We ran HSE06 on Sn3PbF12 (P4/mmm) (remark: doubtful: the cell and its end members may not have kept one structure) and found that its enthalpy of mixing ΔH_mix from the Fm3̄m end members SnF₃ and PbF₃ is -19.75 meV/atom.